Simulation summary

[TASK] ilmenite-type CuVO3 (R-3, #148) (remark: doubtful): hole effective mass (harmonic mean over directions) = 2.942 m_0
[r2SCAN meta-GGA] InGa4AlAs6 (P3): hole effective mass (harmonic mean over directions) = 0.151 m_0
[r2SCAN+SOC] CaYAgS3 (P21/m): hole effective mass (harmonic mean over directions) = 0.583 m_0
[TASK] SbSeCl (R-3m), sheet, 2 layers: hole effective mass (harmonic mean over directions) = 1.120 m_0
[PBEsol+D3(BJ)] InGa3P3As (Pm, #6): hole effective mass (harmonic mean over directions) = 0.178 m_0
[rev-vdW-DF2] ZnSnS3 (R-3): hole effective mass (harmonic mean over directions) = 0.523 m_0
[optB86b-vdW] Ca2Al2SiGeO8F2 (C2, #5): hole effective mass (harmonic mean over directions) = 2.594 m_0
[vdW-DF3-opt2] Y3In3Se2S4 (P1, #1): hole effective mass (harmonic mean over directions) = 0.307 m_0, formation energy referenced to the R3m phases of YInSe2 and YInS2 = 2.046 meV atom⁻¹
[AM05] Mg2Zn2SnSiO8 (C2/m, #12) (remark: doubtful): hole effective mass (harmonic mean over directions) = 1.488 m_0
[EV93] InAl5As6 (C2, #5): hole effective mass (harmonic mean over directions) = 0.260 m_0
[r2SCAN meta-GGA] AgSnCl3 (R-3): hole effective mass (harmonic mean over directions) = 1.672 m_0
[TASK] Ta4Pt4Al3In (P-43m, #215): hole effective mass (harmonic mean over directions) = 0.264 m_0
[MS-PBEl] AlAsSiS (P3m1, #156), two-dimensional structure, 1-layer slab: hole effective mass (harmonic mean over directions) = 0.189 m_0
[DFT (PBEsol)] Zr2Pt2GaSb (I-42d): hole effective mass (harmonic mean over directions) = 0.630 m_0
[r2SCAN meta-GGA] ordered CdSe0.75Te0.25 (Cm, #8): hole effective mass (harmonic mean over directions) = 0.260 m_0
[HLE16] Bi2Sb2SeTe5 (P2/m): hole effective mass (harmonic mean over directions) = 0.202 m_0, median optical transition energy E_med = 2.211 eV
[DFT (PBEsol)] Mg3BeC2 (Pn-3m, #224) (remark: doubtful): hole effective mass (harmonic mean over directions) = 0.365 m_0
[r2SCAN meta-GGA] In2AlPSb2 (Pm) (remark: doubtful: the gap is so narrow that the bands may be inverted): hole effective mass (harmonic mean over directions) = 0.102 m_0
[DFT-LDA] PdN2O6 (P2_1/c, #14), two-dimensional structure, 1-layer slab: hole effective mass (harmonic mean over directions) = 3.097 m_0
[r2SCAN+D3(BJ)] WMo3Se4Te4 (Cm), sheet, 1 layer: hole effective mass (harmonic mean over directions) = 0.688 m_0
[EV93] AlSiTe (R-3m, #166), two-dimensional structure, 1-layer slab: hole effective mass (harmonic mean over directions) = 2.588 m_0
[mBJ] BaSrYTaO6 (I-4) (remark: doubtful): hole effective mass (harmonic mean over directions) = 3.528 m_0
[r2SCAN meta-GGA] CdMg3S3Se (Amm2, #38): hole effective mass (harmonic mean over directions) = 0.544 m_0
[HSE12] Mg4CdHgSe6 (P1, #1) (remark: doubtful): hole effective mass (harmonic mean over directions) = 0.459 m_0